SbI2Cl (No. 2), start: r²SCAN, carriers: both / G₀W₀@r²SCAN, with spin-orbit coupling where it matters, at 300 K / m*_DOS (electrons, G0W0) 1.54 m₀ / G0W0 hole density-of-states effective mass 2.85 m₀